Calculated properties

Within DFT-PBE, fluorite-type SnO<sub>2</sub> [Fm-3m] is found to have a magnetization M of 0.00 μ_B/atom.
Within DFT-r2SCAN, YLaSe<sub>3</sub> [Pnma] is found to have a magnetization M of 0.00 μ_B/atom.
Within DFT-r2SCAN, NaRbO<sub>2</sub> [P6<sub>3</sub>/mmc] is found to have a magnetization M of 0.00 μ_B/atom.
Li<sub>2</sub>GeO<sub>3</sub> [Cmc2<sub>1</sub>] was studied in DFT-r2SCAN, where its magnetization M equals 0.00 μ_B/atom.
cubic ZrBaO<sub>3</sub> [Pm-3m] was studied in DFT-r2SCAN, where its magnetization M equals 0.00 μ_B/atom.
Al<sub>3</sub>Mo [P6<sub>3</sub>/mmc] was studied in DFT-r2SCAN, where its magnetization M equals 0.00 μ_B/atom.
Within DFT-r2SCAN, NiTmGe<sub>3</sub> [Cmmm] (remark: 4f moments left out) is found to have a magnetization M of 0.00 μ_B/atom.
Within r2SCAN+rVV10, Li3BiHS4 [P-6m2] is found to have a magnetization M of 0.00 μ_B/atom.
AlNiZr [P-62m] was studied in DFT-r2SCAN, where its magnetization M equals 0.00 μ_B/atom.
Within DFT-r2SCAN, GaZnNaF<sub>6</sub> [Pc] is found to have a magnetization M of 0.00 μ_B/atom.
Within r2SCAN+rVV10, Cu<sub>4</sub>Cs<sub>2</sub>O<sub>3</sub> [C2/m] is found to have a magnetization M of 0.00 μ_B/atom.
Within DFT-HSE06, Be<sub>2</sub>ZnN<sub>2</sub> [R-3m] is found to have a magnetization M of 0.00 μ_B/atom.
Within r2SCAN+rVV10, Ba<sub>2</sub>Sb<sub>2</sub>O<sub>5</sub> [P2<sub>1</sub>/c] is found to have a magnetization M of 0.00 μ_B/atom.
Within DFT-r2SCAN, HfCaN<sub>2</sub> [R-3m] is found to have a magnetization M of 0.00 μ_B/atom.
TaGdNaKO<sub>5</sub> [P4/nmm] was studied in DFT-r2SCAN (remark: the magnetic order is undecided), where its magnetization M equals 0.78 μ_B/atom.
Within DFT-r2SCAN, Ga<sub>5</sub>ZnLa<sub>3</sub>Sr [Amm2] is found to have a magnetization M of 0.06 μ_B/atom.
Within DFT-r2SCAN, Fe<sub>2</sub>AsP [P2<sub>1</sub>/m] is found to have a magnetization M of 0.00 μ_B/atom.
Within DFT-r2SCAN, Mo<sub>3</sub>As<sub>4</sub> [C2/m] is found to have a magnetization M of 0.00 μ_B/atom.
Within DFT-r2SCAN, RhNb [P4/mmm] is found to have a magnetization M of 0.00 μ_B/atom.
Within DFT-r2SCAN, AlInS<sub>3</sub> [Cc] is found to have a magnetization M of 0.00 μ_B/atom.
Within r2SCAN+rVV10, Pt<sub>3</sub>Cs<sub>2</sub>Ge<sub>4</sub> [Ibam] is found to have a magnetization M of 0.00 μ_B/atom.
Within DFT-HSE06, CdZn25OS25 [R3] is found to have a magnetization M of 0.00 μ_B/atom.
BaAu2SnS4 [I222] was studied in r2SCAN+rVV10, where its magnetization M equals 0.00 μ_B/atom.
AlAcN<sub>2</sub> [I-42d] was studied in r2SCAN+rVV10, where its magnetization M equals 0.00 μ_B/atom.
GaPtCs [P4/nmm] was studied in DFT-PBE, where its magnetization M equals 0.00 μ_B/atom.
Ac2RuIn [Pmmn] was studied in DFT-r2SCAN, where its magnetization M equals 0.00 μ_B/atom.
Within DFT-PBE, KAu4Sn2 [I4/mcm] is found to have a magnetization M of 0.00 μ_B/atom.
Within r2SCAN+rVV10, Pt<sub>2</sub>PdCs<sub>2</sub>S<sub>4</sub> [Fmmm] is found to have a magnetization M of 0.00 μ_B/atom.
Within DFT-PBEsol, GaInPd [F-43m] is found to have a magnetization M of 0.00 μ_B/atom.
Within DFT-r2SCAN, SmPtCu4 [F-43m] (remark: 4f moments left out) is found to have a magnetization M of 0.00 μ_B/atom.
LiI·H<sub>2</sub>O [Imma] was studied in DFT-r2SCAN, where its magnetization M equals 0.00 μ_B/atom.
CdK<sub>2</sub>O<sub>2</sub> [I4/mmm] was studied in DFT-r2SCAN, where its magnetization M equals 0.00 μ_B/atom.